Formula & Space group & System & Theory & Remark & Substitutional energy [eV] \\
\hline
orthorhombic CdGaNO & Pca2₁ & indium substitutional on gallium (In_Ga), 1 in 8 & OFR2 & doubtful: it includes the strain energy of another functional's geometry & 1.26 \\